Simulation summary

Task: estimate the optB86b-vdW+SOC result for Ni2PdO4 (space group Cmmm) (remark: not the ground state).
Answer: density of states within about 0.4 eV of the Fermi level 0.410 states/eV per atom, largest spin moment on one atom 1.426 μB and largest orbital moment on one atom, in size 0.149 μB

Task: estimate the r²SCAN result for orthorhombic Mn6 Nb2 Ta1 V3 (space group Cmmm).
Answer: density of states within about 0.4 eV of the Fermi level 0.376 states/eV per atom, highest zone-centre vibration of the computed cell 355.9 cm⁻¹ and energy of mixing from NbVMn2 and TaVMn2 in the P4/mmm structure 0.472 meV/atom

Task: estimate the HSE result for orthorhombic Nb1 O3 Sr1 (space group Imma).
Answer: density of states within about 0.4 eV of the Fermi level 0.221 states/eV per atom

Q: What does rVV10 give for sudovikovite (platinum diselenide)?
A: The density of states within about 0.4 eV of the Fermi level is 0.285 states/eV per atom and the highest zone-centre vibration of the computed cell is 206.5 cm⁻¹.